DFT results

* alpha-lead monoxide (space group P4/nmm, #129): hybrid DFT (HSE06) theoretical band gap 1.94 eV [measured: band gap = 1.96 eV (α, direct)]
* Ti4AlN3 (space group P63/mmc), -0.8% biaxial strain in the (0001) plane: DFT (PBEsol) theoretical band gap 0.00 eV [measured: unstrained Ti4AlN3 (P63/mmc): band gap = 0 eV (a metal, no gap)]